{"formula": "trigonal Al1 In1 P1 Sb1", "sg": "#156", "case": "+2.25% (11-20) biaxial strain, out-of-plane dimension fixed", "xc": "PET-OMAD-S (machine-learned potential)", "lowest optical phonon frequency at Γ (imaginary shown as negative) [cm-1]": 50.32}
{"formula": "monoclinic Br3 Cl3 Cs2 Ge2", "sg": "#8", "xc": "DFT (PBE)", "lowest optical phonon frequency at Γ (imaginary shown as negative) [cm-1]": 23.49}
{"formula": "trigonal Al2 N1 P1", "sg": "#156", "case": "+1% biaxial strain parallel to (11-20)", "xc": "DFT (PBE)", "lowest optical phonon frequency at Γ (imaginary shown as negative) [cm-1]": 148.4}
{"formula": "tetragonal In1 La2 O6 Ti1", "sg": "#123", "xc": "SevenNet-0 (machine-learned potential)", "lowest optical phonon frequency at Γ (imaginary shown as negative) [cm-1]": -216.8}
{"formula": "Pb4GeSn3", "sg": "Cm", "xc": "MACE-MPA-0 (machine-learned potential)", "lowest optical phonon frequency at Γ (imaginary shown as negative) [cm-1]": 20.59}
{"formula": "Ti2CSn MAX phase", "sg": "P63/mmc", "case": "+1.6% biaxial strain in the (0001) plane", "xc": "PET-MAD-S 1.6 (machine-learned potential)", "lowest optical phonon frequency at Γ (imaginary shown as negative) [cm-1]": 57.51}
{"formula": "trigonal ordered WS1.5Se0.5", "sg": "#156", "case": "+2.4% (0001) biaxial strain, out-of-plane dimension fixed", "xc": "PBE+D3(BJ)", "lowest optical phonon frequency at Γ (imaginary shown as negative) [cm-1]": 25.27}
{"formula": "monoclinic Ni1 Pd1 Si4 Ti2", "sg": "#6", "xc": "PET-OMat-S (machine-learned potential)", "lowest optical phonon frequency at Γ (imaginary shown as negative) [cm-1]": 88.11}
{"formula": "tetragonal Ca6 Ge1 O2 Sn1", "sg": "#123", "xc": "DFT (PBEsol)", "lowest optical phonon frequency at Γ (imaginary shown as negative) [cm-1]": 53.35}
{"formula": "cubic nickel disilicide", "sg": "#225", "case": "under +1.5% shear between [001] and [110]", "xc": "SevenNet-l3i5 (machine-learned potential)", "lowest optical phonon frequency at Γ (imaginary shown as negative) [cm-1]": 261.9}
{"formula": "hexagonal Mo1 Se1 Te1", "sg": "#187", "case": "-3% (0001) biaxial strain, out-of-plane dimension fixed", "xc": "DFT-LDA", "lowest optical phonon frequency at Γ (imaginary shown as negative) [cm-1]": 35.97}
{"formula": "B1 zirconium mononitride", "case": "+2.4% biaxial strain parallel to (001)", "xc": "DFT (r2SCAN)", "lowest optical phonon frequency at Γ (imaginary shown as negative) [cm-1]": 424.2}
{"formula": "Ni2AsSb", "sg": "Cm", "xc": "PET-OMat-S (machine-learned potential)", "lowest optical phonon frequency at Γ (imaginary shown as negative) [cm-1]": 23.19}
{"formula": "trigonal ordered Mg0.5Zn0.5O", "sg": "#156", "case": "+1.5% (0001) biaxial strain, out-of-plane dimension fixed", "xc": "optB88-vdW", "lowest optical phonon frequency at Γ (imaginary shown as negative) [cm-1]": 142.9}
{"formula": "hexagonal ordered Si0.5Ge0.5", "sg": "#187", "case": "+2.4% biaxial strain parallel to (10-10)", "xc": "GFN1-xTB (tight binding)", "lowest optical phonon frequency at Γ (imaginary shown as negative) [cm-1]": 49.55}
{"formula": "tetragonal zinc(II) selenide", "sg": "#129", "xc": "r²SCAN+D3(BJ)", "lowest optical phonon frequency at Γ (imaginary shown as negative) [cm-1]": 85.76}
{"formula": "NaCl-type hafnium monocarbide", "case": "uniaxial strain ∥ [001]: -2%", "xc": "DFT (PBEsol)", "lowest optical phonon frequency at Γ (imaginary shown as negative) [cm-1]": 440.2}
{"formula": "δ-GaSe", "sg": "P63mc", "case": "-2.4% biaxial strain in the (0001) plane", "xc": "PBE+D3(BJ)", "lowest optical phonon frequency at Γ (imaginary shown as negative) [cm-1]": 12.80, "mean high-frequency relative permittivity": 7.795, "zero-frequency electronic refractive index (directional average)": 2.792, "measured": "unstrained GaSe (phase not stated): electronic permittivity = 7.443 (high frequency), refractive index = 2.6 (mid-infrared)"}
{"formula": "rhombohedral Ag1 F2 Na1", "sg": "#166", "xc": "PET-MAD-S 1.6 (machine-learned potential)", "lowest optical phonon frequency at Γ (imaginary shown as negative) [cm-1]": 82.33}
{"formula": "tetragonal ordered Sn0.5Ge0.5O", "sg": "#129", "case": "uniaxial strain ∥ [110]: +1%", "xc": "rev-vdW-DF2", "lowest optical phonon frequency at Γ (imaginary shown as negative) [cm-1]": -36.21}
{"formula": "IrCoSi4", "sg": "R-3m", "xc": "MACE-MPA-0 (machine-learned potential)", "lowest optical phonon frequency at Γ (imaginary shown as negative) [cm-1]": 82.91}
{"formula": "orthorhombic As2 Ga1 In2 N1", "sg": "#44", "xc": "SevenNet-0 (machine-learned potential)", "lowest optical phonon frequency at Γ (imaginary shown as negative) [cm-1]": 42.62}
{"formula": "orthorhombic Co1 Cu1", "sg": "#25", "xc": "MEAM (force field)", "lowest optical phonon frequency at Γ (imaginary shown as negative) [cm-1]": 93.22}
{"formula": "Ti4Sn2CN", "sg": "P-3m1", "xc": "PET-OMat-S (machine-learned potential)", "lowest optical phonon frequency at Γ (imaginary shown as negative) [cm-1]": 73.31}
{"formula": "Cd3Zn3S4Se2", "sg": "P3m1", "xc": "Stillinger-Weber (force field)", "lowest optical phonon frequency at Γ (imaginary shown as negative) [cm-1]": 40.14}
{"formula": "Hf3Zr3Ge2O16", "sg": "C2", "xc": "MACE-MPA-0+D3(BJ) (machine-learned potential)", "lowest optical phonon frequency at Γ (imaginary shown as negative) [cm-1]": 83.26}
{"formula": "monoclinic Cd1 Cu2 O4 Sn1", "sg": "#12", "xc": "MACE-MPA-0+D3(BJ) (machine-learned potential)", "lowest optical phonon frequency at Γ (imaginary shown as negative) [cm-1]": 70.45}
{"formula": "hexagonal S1 Se1 Ta1", "sg": "#187", "xc": "PBE+D3(BJ)", "lowest optical phonon frequency at Γ (imaginary shown as negative) [cm-1]": 19.90}
{"formula": "TiSnS4", "sg": "P3m1", "xc": "MACE-MPA-0+D3(BJ) (machine-learned potential)", "lowest optical phonon frequency at Γ (imaginary shown as negative) [cm-1]": 32.37}
{"formula": "orthorhombic Sn1 Ti2 Zn1", "sg": "#47", "case": "P = 1.5 GPa", "xc": "DFT (PBEsol)", "lowest optical phonon frequency at Γ (imaginary shown as negative) [cm-1]": 117.6}
{"formula": "trigonal Co1 Cu5", "sg": "#164", "xc": "EAM (force field)", "lowest optical phonon frequency at Γ (imaginary shown as negative) [cm-1]": 53.75}
{"formula": "hexagonal Al1 Cu1", "sg": "#187", "case": "uniaxially strained by +2% along [1-100], zero transverse strain", "xc": "EAM (force field)", "lowest optical phonon frequency at Γ (imaginary shown as negative) [cm-1]": 161.8}